Computed values

Formula & Space group & System & Functional & Remark & Result \\
\hline
gas-phase reaction Cr(CO)5(NMe3) → Cr(CO)4(NMe3) + CO & - & - & PBE0-D3(BJ) & this method missed its lab check & reaction entropy at 298 K and 1 bar 156 J/(mol K) \\
C & Fd-3m, no. 227 & C_i at the 30° Shockley partial, Burgers vector 1/6⟨112⟩, line along ⟨110⟩, glide plane (111), core structure: glide set, with its core atoms paired along the line, one defect per 10.1 Å of line & HSE06 on r2SCAN geometries & not checked against measurements & transition level above the bulk valence band (0/-1, in the bulk) 4.22 eV \\
α-cristobalite SiO2(101) with 4.9 single silanols per nm² & - & reaction O-SiH2Me* + NH3 → O-SiHMe(NH2)* + H2 (co-reactant's ligand exchange; following O-H* + SiH3Me → O-SiH2Me* + H2; the grafted Si is bonded to one O of the surface), 1.63 nm² cell & r2SCAN+rVV10 & this method missed its lab check on barriers; a higher saddle may lie on the way & activation barrier (from the adsorbed state) 1.30 eV; transition-state energy (relative to the separated reactants) 0.53 eV; reverse barrier (from the adsorbed products) 1.55 eV \\
Ga2O3 glass & - & one Ne atom, at one cell's bottleneck, in a ring of 5 Ga and 5 O atoms, centred 1.52 Å from the nearest atom of the undisturbed glass, closest contact Ne to O 2.22 Å & r2SCAN on r2SCAN+rVV10 geometries & not checked against measurements; a learned potential made the glass; bonds of the glass change & barrier to permeation (highest point of the easiest path through the glass, relative to the free gas) 2.44 eV; barrier to diffusion (highest point of the easiest path through the glass, relative to the lowest site) 2.41 eV \\
m-HfO2 & - & substitutional selenium on the oxygen site, charge -1, spin 1/2, on the O site with 3 Hf at a mean 2.08 Å, about C1 symmetry, nucleus: Se with 4 Hf at 2.45 to 2.96 Å and 3 O at 2.66 to 2.78 Å, part of the defect, 2.47 Å from the atom with the most spin & DD-PBE0 on HSE06 geometries & the isotropic part lacks core polarization & isotropic ⁷⁷Se hyperfine coupling a -21.0 MHz; axial ⁷⁷Se hyperfine coupling b (A∥ = a + 2b) -1.69 MHz \\
4H-SiC & P63mc & Si on C's site next to interstitial O, 4H polytype, charge +1, spin 1/2, on the quasi-cubic site of C, about C1 symmetry, nucleus: Si with 1 O at 1.65 Å and 3 C at 1.85 to 1.86 Å, 2.79 Å from the atom with the most spin & r2SCAN on HSE06 geometries & this charge is never the stable one; the isotropic part lacks core polarization & isotropic ²⁹Si hyperfine coupling a -49.6 MHz; axial ²⁹Si hyperfine coupling b (A∥ = a + 2b) -5.62 MHz \\
interstitial H near the interface of HfO2 on GaN(0001) & - & 1.3 Å into the amorphous HfO2 from interface 1, the Ga face, (0001), of GaN against HfO2, bonded to 1 O at charge +1, bonded to 2 Hf at charge -1 & HSE06 & one site in one model; includes a wider rearrangement of the stack; the H stays a proton, with its electrons on the stack's own atoms; not converged with the cell's size; this method missed its lab check & effective correlation energy U (charge 0) -2.23 eV \\
hexagonal La2O3 & P-3m1 & Si on La's site next to interstitial H, charge +2, C1 but nearly Cs symmetry, atom: the defect's H, with 1 O and 3 La as neighbours & r2SCAN & may depend on the cell's size and k-points & distance H···O (to the nearest acceptor that the O-H faces) 2.1 Å; distance O···O (to the nearest acceptor that the O-H faces) 2.92 Å; angle O-H···O (to the nearest acceptor that the O-H faces) 142 degrees \\
bare RuAl(110) & - & ordered monolayer of the amine C8H19N (R-NH2 → RNH2*, R = octyl) & BEEF-vdW on rev-vdW-DF2 geometries & not checked against measurements; r2SCAN+rVV10's magnetism here may be an artefact; a small difference, which magnifies errors & reaction energy per added molecule (on going from 3.19 to 3.99 per nm², negative if favourable) -0.7 eV; reaction energy per added molecule (on going from 3.99 to 5.32 per nm², negative if favourable) -1.0 eV \\
Cu & Fm-3m, no. 225 & ordered alloy with arsenic at a site fraction x = 1/16 on the copper sublattice, Cu15As, no net charge, symmetry Im-3m, stretched along [110], other stresses zero & r2SCAN & not checked against measurements; earlier instabilities weren't tested & ideal tensile strength (first peak of the true stress) 4.79 GPa; engineering tensile strain at the peak stress 7.5 %; change in the ideal tensile strength from the pure host's -11.9 % \\
Ni3Si & Pm-3m, no. 221 & iron impurity atoms dissolved, chemical potentials bounded by the elemental phases or spontaneous vacancy formation, competing compounds not considered & optB86b-vdW on r2SCAN geometries & the same calculation in r2SCAN missed its lab check; this route is in doubt & equilibrium activation energy of diffusion by Ni vacancies, from its most stable site (Ni-rich) 3.02 eV; equilibrium activation energy of diffusion by Ni vacancies, from its most stable site (Si-rich) 1.93 eV \\
rutile O2Ti & - & substitutional zinc on the titanium site, total magnetic moment 1 μB for q = -1 and 0 μB for q = -2 & HISS & one charge is never the lowest (negative U); depends on the cell's size; the host also self-traps holes; from an extrapolated curve; such barriers missed their lab check, and real ones can be far lower & classical capture barrier from the configuration-coordinate curves (hole capture at charge -2) 0.10 eV; Marcus capture barrier (hole capture at charge -2) 0.09 eV \\
gaseous Cr(CO)4(PH3) & - & name: tetracarbonyl(phosphine)chromium & B2GP-PLYP-D3(BJ)//ωB97X-D3(BJ) & not checked against measurements; spin-contaminated; this method's vertical and adiabatic electronic energies are in an impossible order, so at least one is poor & vertical electron affinity 1.61 eV; adiabatic electron affinity 1.32 eV \\
baddeleyite (O2Zr) & - & complex of substitutional chlorine on the oxygen site and hydrogen at an interstitial site, C1-symmetric defect at the 3-fold O site, q = -1 & r2SCAN & - & bond length H-Zr (the shortest at the defect, 72-site cell, one k-point) 1.948 Å; net spin moment 1 μB \\
α-Al2O3 & - & complex of substitutional fluorine on the oxygen site and hydrogen at an interstitial site, μ_tot(q = -1) = 1 μB, μ_tot(q = -2) = 0 μB, q = -1 in a metastable atomic configuration & HISS & one charge is never the lowest (negative U); it has rearranged away from the named sites; such barriers missed their lab check, and real ones can be far lower & classical capture barrier from the configuration-coordinate curves (electron capture at charge -1) 0.07 eV; Marcus capture barrier (electron capture at charge -1) 0.06 eV \\
rutile TiO2 codoped with 1 B_Ti and 1 F_O per 16 f.u. & - & lowest in energy of the configurations sampled, zero-stress P1 structure, undistorted rutile axes a ≤ b, monodomain at 0 K with strain held fixed & r2SCAN+rVV10 with PBEsol's Born charges and ε∞ & this method missed its lab check; the rutile cell can't hold a distortion that may lower it; the cell is polar, so this may be a frozen ferroelectric's response; undoped rutile TiO2 comes out much too soft & mean static permittivity 130; static permittivity along a 109; static permittivity along b 114; static permittivity along c 166 \\
gaseous iPr-amd & - & name: the neutral radical of the N,N'-diisopropylacetamidinato ligand & binary-encounter-Bethe (BEB) theory on G0W0 levels//ωB97X-D3(BJ) & not checked against measurements & total electron-impact ionization cross section at 70 eV 26.9 Å²; total electron-impact ionization cross section at 100 eV 26.2 Å²; total electron-impact ionization cross section at 200 eV 20.8 Å²; total electron-impact ionization cross section at 500 eV 12.2 Å²; total electron-impact ionization cross section at 1000 eV 7.36 Å² \\
ZrN & Fm-3m & randomly placed Ta atoms on Zr sites, 2.9 per 100 lattice sites, or 6% of the Zr sites & PBEsol & - & density 7.82 g/cm³; volume change from the perfect crystal with as many sites (uncertain by 0.5 points or more) -0.8 % \\
protonolysis reaction HfI4 + (CH3)2NNH2 → Hf(CH3N(CH3)NH)I3 + HI in the gas phase & - & - & PBE0-D3(BJ)//ωB97X-D3(BJ) & the same calculation in ωB97M-V missed its lab check on activation energies & transition-state enthalpy at 298 K (relative to the separated reactants, singlet path, step 1 of 2) -6.0 kJ/mol \\
ordered Hf0.5Zr0.5O2 & Pc, no. 7 & complex of substitutional lanthanum on the zirconium site and substitutional nitrogen on the oxygen site, polar orthorhombic phase, Hf and Zr in alternate (001) planes, charge 0, at a 3-fold site of O, C1 symmetry, atom: the defect's N, with 1 O, 2 Zr, 1 Hf and 1 La as neighbours & r2SCAN & - & single-atom (Einstein) wavenumber (stiffest axis, with all other atoms held) 669 cm-1; single-atom (Einstein) wavenumber (middle axis, with all other atoms held) 621 cm-1; single-atom (Einstein) wavenumber (softest axis, with all other atoms held) 350 cm-1 \\
bixbyite-structure In2O3(111) surface hydroxylated with 3.4 bridge-bonded OH per nm² & - & reaction O-H* + WF6 → O-WF5* + HF (first ligand exchange), in-plane supercell area 1.78 nm² & HSE06-D3(BJ)//r2SCAN+rVV10 & r2SCAN+rVV10 missed its lab check on barriers; other bonds change too & activation barrier (from the adsorbed state) 0.75 eV; transition-state energy (relative to the separated reactants) -1.45 eV; reverse barrier (from the adsorbed products) 0.80 eV; overall barrier (largest rise from any state to a later one, desorption included) 0.95 eV \\
ZrSiO4 glass & - & reaction Si-O + NH3 → Si-NH2 + H-O of one molecule with one Si-O bond, at one 1.64 Å bond of the attacked SiO4 unit, selected for low transition-state energy, the leaving O bound to 1 Si and 2 Zr at 100° and 137° from the bond & PBE0-D3(BJ) on r2SCAN+rVV10 geometries & barely checked against measurements; a learned potential made the glass; other bonds change too; probably about 0.2 eV too low, to judge by coupled cluster on molecules; the search is unsure in glasses with a metal; includes the molecule's move from another atom, where it may react more easily & activation barrier (from the molecule's lowest state beside the bond) 1.25 eV \\
the reaction Al(CH3CH(CH2)CH3)3* → Al(CH3CH(CH2)CH3)2* + CH3CH(CH2)CH3* on Al/Sc-terminated Al3Sc(111) precovered with 2.0 acac per nm² & - & 2.03 nm² cell, acac: acetylacetonate & optB88-vdW//rev-vdW-DF2 & the same calculation in rev-vdW-DF2 missed its lab check on clean surfaces' barriers; the layer rearranges into a higher form than its reference, and a lower one may exist; it binds differently on the clean surface & energy of the transition state less that on the clean surface, both relative to the gas 0.48 eV \\
a single Mn adatom on monolayer WS2 under 3% of biaxial tension & - & - & HSE06//r2SCAN+rVV10 & the same calculation in r2SCAN+rVV10 missed its lab check on barriers; the program warned about an electronic state; may depend on the cell and k-mesh; functionals disagree on its spin & hopping diffusion barrier in the easiest direction 0.222 eV \\
Sr-site-substituted SrZrO3 in the perovskite structure (1 Mg per 8 f.u.) & - & σ = 0, Pm, pseudocubic axes sorted a ≤ b ≤ c & r2SCAN+rVV10 & this method missed its lab check; the cell is polar, so this may be a frozen ferroelectric's response & soft-mode frequency along a 220 cm-1; soft-mode frequency along b 186 cm-1; soft-mode frequency along c 227 cm-1; soft-mode share of the ionic permittivity along a 0.24; soft-mode share of the ionic permittivity along b 0.11; soft-mode share of the ionic permittivity along c 0.09 \\
dimerized (100) surface of Si0.5Ge0.5 with (2×1) periodicity and one chlorine atom adsorbed on each dimer atom & - & O atom (bonded to 2 Si of the surface; O-surface Si 1.62 to 1.64 Å) of reacted O3 (split into 2 × O (on Si) and O (on Ge and Si)), areal coverage of 0.82 per square nanometer & HSE06 ΔSCF on r2SCAN+rVV10 geometries & not checked against measurements; one random arrangement of the alloy; other products may be lower & core-level O 1s binding-energy shift (relative to O bonded to O in gaseous O3) -4.57 eV \\
interstitial H near the interface of monoclinic HfO2(001) on amorphous SiO2 & - & 0.2 Å into the amorphous SiO2 from interface 2, bonded to 1 O at charge +2, bonded to 1 Hf + 1 Si at charge -1 & HSE06 & one site in one model; this method missed its lab check; includes rebonding & mass-weighted displacement ΔQ between the charge states (+1/-1) 11.8 amu^½ Å \\
bare (110) face of GaAs & - & surface As atom (bonded to 3 Ga, and to Mo of the adsorbate; 0.2 Å below the adsorbate-free surface's top heavy atom) beside intact adsorbed MoF6, areal coverage of 0.74 per square nanometer & HSE06 ΔSCF on r2SCAN+rVV10 geometries & its lab check passed, but had no case like this & core-level As 3d5/2 binding-energy shift (relative to the substrate's own line) 0.35 eV \\
NW & Pm-3m, no. 221 & substitutional rhodium on the nitrogen site & r2SCAN & - & Bader charge of Rh -0.44 e; magnetic moment of Rh 0 μB; relaxation volume 8.5 Å³; shortest Rh-N distance 2.34 Å; shortest Rh-W distance 2.51 Å \\
W adatom on Nb(100) & - & - & PBEsol & the same calculation in r2SCAN+rVV10 missed its lab check on metal adatoms & adsorption energy from the free atom (negative if bound) -8.402 eV \\
bilayer of BiTeCl (Te-Bi-Cl from the bottom) sliding from AbC AcB to AbC BaC stacking & - & site letters run upward through the stack, cations lowercase and anions uppercase & rev-vdW-DF2 & not checked against measurements; sensitive to the choice of valence shells & interlayer binding energy (in AbC BaC stacking) 13.81 meV/Å²; sliding barrier (out of AbC BaC stacking) 24.53 meV per unit cell; sliding barrier per area (out of AbC BaC stacking) 1.568 meV/Å²; sliding barrier (out of AbC AcB stacking) 18.19 meV per unit cell; peak interlayer shear stress (out of AbC BaC stacking) 319 MPa \\
SnO2 & P42/mnm & rutile-type structure, in tension along [001], other stresses relaxed & r2SCAN & - & strain energy (at 15% tensile strain) 193.0 meV/atom; strain energy (at 17.5% tensile strain) 247.0 meV/atom; strain energy (at 20% tensile strain) 303.5 meV/atom \\